Computed values

At the PBEsol on HSE06 geometries level, Pd on Si's site in diamond cubic Si [Fd-3m] (charge +1, spin 1/2, about C3v symmetry, nucleus: Si with 3 Si at 2.34 to 2.38 Å and 1 Pd at 2.38 Å, 3.99 Å from the atom with the most spin, mean of 3 alike) (remark: rough, as it's sensitive to the k-mesh; the isotropic part lacks core polarization) shows an isotropic HFCC of ²⁹Si of -10.6 MHz and a ²⁹Si anisotropic HFCC A_aniso (A∥ = A_iso + 2A_aniso) of -3.31 MHz.
According to DD-PBE0 on HSE06 geometries, Sb_N in β-Si3N4 (charge +1, spin 1/2, on the N site with 3 Si at a mean 1.74 Å, about Cs symmetry, nucleus: Si with 4 N at 1.72 to 1.74 Å, 4.17 Å from the atom with the most spin, mean of 2 alike) (remark: this charge is never the stable one; the isotropic part lacks core polarization) has an isotropic HFCC of ²⁹Si of -9.49 MHz and a ²⁹Si anisotropic HFCC A_aniso (A∥ = A_iso + 2A_aniso) of -0.99 MHz.
At the r2SCAN on HSE06 geometries level, the O_C-O_C associate in 4H-SiC (4H polytype, charge -1, spin 1/2, on the hexagonal site of C and the hexagonal site of C, about C1 symmetry, nucleus: Si with 3 C at 1.94 to 1.98 Å and 1 Si at 2.35 Å, 2.9 Å from the atom with the most spin) (remark: the isotropic part lacks core polarization) shows an isotropic HFCC of ²⁹Si of -6.31 MHz and a ²⁹Si anisotropic HFCC A_aniso (A∥ = A_iso + 2A_aniso) of -8.60 MHz.
According to DD-PBE0 on HSE06 geometries, the C_O-C_O associate in alpha-quartz SiO2 (charge +1, spin 1/2, about C1 symmetry, nucleus: Si with 3 O at 1.60 to 1.61 Å and 1 C at 1.87 Å, 1.87 Å from the atom with the most spin) (remark: this charge is never the stable one; the isotropic part lacks core polarization) has an isotropic HFCC of ²⁹Si of -37.5 MHz and a ²⁹Si anisotropic HFCC A_aniso (A∥ = A_iso + 2A_aniso) of -5.28 MHz.
At the DD-PBE0 on HSE06 geometries level, B on Si's site next to interstitial H in Si2N2O [Cmc21] (charge -1, spin 1/2, about C1 symmetry, nucleus: Si with 1 O at 1.63 Å and 3 N at 1.72 to 1.73 Å, 2.84 Å from the atom with the most spin) (remark: this charge is never the stable one; the isotropic part lacks core polarization) shows an isotropic HFCC of ²⁹Si of -1.83 MHz and a ²⁹Si anisotropic HFCC A_aniso (A∥ = A_iso + 2A_aniso) of -0.52 MHz.
At the DD-PBE0 on HSE06 geometries level, the F_i-V_Ge associate in zinc-blende Si0.5Ge0.5 (an ordered alloy, charge -2, spin 1/2, about Cs symmetry, nucleus: Si with 4 Ge at 2.39 to 2.41 Å, 2.39 Å from the atom with the most spin, mean of 2 alike) (remark: the isotropic part lacks core polarization) shows an isotropic HFCC of ²⁹Si of -10.1 MHz and a ²⁹Si anisotropic HFCC A_aniso (A∥ = A_iso + 2A_aniso) of -2.33 MHz.